Measurements on unstrained AlSb (sphalerite, F-43m) find a band gap of 1.58 eV (300 K, indirect). With DD-RSH-CAM, we obtain for B3 aluminum antimonide ((001) biaxial strain, ε = -1.2%) a theoretical Eg of 1.59 eV.

With PET-MAD-S 1.6 (machine-learned potential), we obtain for hexagonal In3Ru2Ta3 [P-62m, #189] an arithmetic mean of the Voigt and Reuss shear moduli of 60.89 GPa, an E_VRH of 161.7 GPa, a c11 of 241.0 GPa, a c12 of 135.1 GPa, a c13 of 98.38 GPa and a c33 of 261.6 GPa.

With r2SCAN+D3(BJ), we obtain for monoclinic TaNaOCl4 [C2, #5] ((100) biaxial strain, ε = -2.4%) (remark: without LO-TO splitting) a top zone-centre optical mode of 598 cm⁻¹.

With DFT (r2SCAN), we obtain for tetragonal BaTeSe2 [P4mm, #99] ((001) biaxial strain, ε = +1%) a ΔE vs. the undeformed cell of 2.750 meV atom⁻¹ and an avg. in-plane stress (+ = tension) of 1.353 GPa.

With GFN1-xTB (tight binding), we obtain for rhombohedral Al4InP3As2 [R3m, #160] (at a pressure of 1.5 GPa) a V/N of 22.0 Å³ per atom.

Calculations on PrSeF [P4/nmm] with DFT (PBEsol) yield a formation energy from the elements of -2.84 eV per atom.

Calculations on orthorhombic GeSiO4 [Cmmm, #65] with N12 yield a formation energy from the elements of -2.21 eV per atom.

Calculations on tetragonal Co2RhNb [P4/mmm, #123] with DFT (PBEsol) yield a ΘD (elastic) of 540.9 K.

Calculations on Na2GeMoN4 [I-4] with hybrid DFT (HSE06) yield a theoretical minimum direct energy gap of 3.177 eV.

Calculations on tetragonal Al4PAs2Sb [I-4, #82] with DFT (PBEsol) yield a vt (polycrystal) of 3.230 km s⁻¹ and a ΘD (elastic) of 373.0 K.

With PET-OMat-S (machine-learned potential), we obtain for triclinic Au4Mg2Se5S3 [P1, #1] a V/N of 21.8 Å³ per atom.

Calculations on trigonal Zn5MgSe6 [P3m1, #156] with DFT (PBEsol) yield a directionally averaged hole effective mass (harmonic mean) of 0.290 m0, an arithmetic mean of the Voigt and Reuss shear moduli of 24.98 GPa, an E_VRH of 65.99 GPa, a c11 of 98.12 GPa and a c12 of 47.31 GPa.